First-principles data

r2SCAN-L predicts that Cd incorporated on the Mg sublattice (site 1 of 2) in Mg2La (No. 194) (1 of 24 replaced) has a density of states within about 0.4 eV of the Fermi energy of 1.059 states/eV per atom.
HISS predicts that Cl incorporated on the B sublattice in Mg2Rh5GaB2 (No. 127) (1 of 8 replaced) has a density of states within about 0.4 eV of the Fermi energy of 0.180 states/eV per atom.
PBEsol predicts that Cu2GeSe3 (No. 157) has a density of states within about 0.4 eV of the Fermi energy of 0.462 states/eV per atom.
r²SCAN predicts that a neutral Ba-site vacancy in Ba2Pt5Ga4 (No. 69) (calculated in a cell of 33 atoms) has a density of states within about 0.4 eV of the Fermi energy of 0.342 states/eV per atom.
r2SCAN+rVV10 predicts that Zn incorporated on the Ni sublattice (site 1 of 6) in Ni6Cu7Al (No. 38) (8.33% Zn-doped) has a density of states within about 0.4 eV of the Fermi energy of 0.725 states/eV per atom, a spin polarisation of the electronic states near the Fermi level of -40.64 %, a net μ_spin per cell of 3.829 Bohr magnetons and a largest local spin magnetic moment μ_spin of 0.534 Bohr magnetons.
r²SCAN gives a neutral Zn-site vacancy in La2Ni2Zn (No. 71) (calculated in a cell of 30 atoms) a density of states within about 0.4 eV of the Fermi energy of 0.777 states/eV per atom.
HSE06 predicts that Zr incorporated on the Y sublattice (next to 3 P and 3 Te) in Y8P3Te4Se (No. 166) (1 of 16 replaced) has a density of states within about 0.4 eV of the Fermi energy of 0.308 states/eV per atom.
HSE06 predicts that a neutral Pt-site vacancy (next to 6 Ca and 3 Sn) in CaPtSn (No. 157) (calculated in a cell of 27 atoms) has a density of states within about 0.4 eV of the Fermi energy of 0.374 states/eV per atom.
optB88-vdW gives Cr incorporated on the Ta sublattice in 1T-TaS2 (No. 164) (25% Cr-doped) a density of states within about 0.4 eV of the Fermi energy of 0.362 states/eV per atom, a spin polarisation of the electronic states near the Fermi level of -12.46 %, a net μ_spin per cell of 2.462 Bohr magnetons and a largest local spin magnetic moment μ_spin of 2.615 Bohr magnetons.
BEEF-vdW gives Mn4RhAu3Sb4 (No. 215) a density of states within about 0.4 eV of the Fermi energy of 0.252 states/eV per atom, a largest local spin magnetic moment μ_spin of 4.142 Bohr magnetons, a magnetocrystalline anisotropy energy E_MCA (positive favors an easy axis) of 0.000 meV atom⁻¹, a magnetocrystalline anisotropy energy density (positive for an easy axis) of 0.000 MJ/m³, an orbital moment m_orb of the most strongly magnetic element of 0.025 Bohr magnetons and an enthalpy of mixing ΔH_mix from the F-43m end members MnRhSb and MnAuSb of -47.12 meV atom⁻¹.
PBEsol gives Sn3Ge2 (C2) a density of states within about 0.4 eV of the Fermi energy of 0.115 states/eV per atom.
r2SCAN+rVV10 gives Ta5Ru6Ni (Immm) a density of states within about 0.4 eV of the Fermi energy of 0.616 states/eV per atom.
r2SCAN+SOC gives Zr2B (No. 160) a density of states within about 0.4 eV of the Fermi energy of 0.742 states/eV per atom.
HSE06 predicts that the (11-20) surface of HfPo (P63/mmc) (5.6 Å film) has a density of states within about 0.4 eV of the Fermi energy of 0.497 states/eV per atom.
r²SCAN predicts that Fe3Co2Pd (P4/mmm) has a density of states within about 0.4 eV of the Fermi energy of 0.512 states/eV per atom, a spin polarisation of the electronic states near the Fermi level of -53.63 % and a largest local spin magnetic moment μ_spin of 3.105 Bohr magnetons.
MS1 predicts that a neutral N interstitial defect in Ti3Si2 (No. 127) (calculated in a cell of 30 atoms) has a density of states within about 0.4 eV of the Fermi energy of 0.592 states/eV per atom.